Simulation summary

formula  symmetry  method  electronic DOS in a window of about ±0.4 eV centered on the Fermi energy [states/eV per atom]
monoclinic BiCu4In3  C2/c, #15  HSE12  0.280